orthorhombic rhodium silicide (RhSi) [Pnma] by PBEsol + non-self-consistent spin-orbit coupling on rescaled r2SCAN geometries (remark: not checked against measurements) => bulk ballistic conductance per unit area along [100] at room temperature 0.118 ×10¹⁵ S/m²